Calculated properties

Q: What does HSE06-D3(BJ)//r²SCAN+rVV10 with a CCSD(T) cluster correction give for the etch step (*N)3Si(NH2) + HF(g) + HF(g) → (*N)2SiF(NH2) + *NH + HF(g) (HF breaking the Si-N back bond, with a second HF as the proton's relay) on β-Si3N4(10-10) with 4.5 NH2 and 4.5 NH per nm² (1.32 nm² cell) (remark: r2SCAN+rVV10 missed its lab check on barriers; a higher saddle may lie on the way; a lower adsorbed state, with the proton already passed, may exist; a lower path may exist; a proton is already shared or passed in the adsorbed state; the saddle covers only a later part of the step)?
A: The activation barrier (from the adsorbed state) is 2.07 eV.

Task: estimate the ωB97M-V//PBE0-D3(BJ) result for the gas-phase reaction In(dmp) → In + dmp (dmp: 3-dimethylaminopropyl) (remark: not checked against measurements; spin-orbit coupling is treated only roughly).
Answer: bond dissociation enthalpy at 298 K 240.3 kJ/mol, Gibbs energy of reaction at 298 K and 1 bar 198 kJ/mol, Gibbs energy of reaction at 500 K and 1 bar 168 kJ/mol and Gibbs energy of reaction at 700 K and 1 bar 138 kJ/mol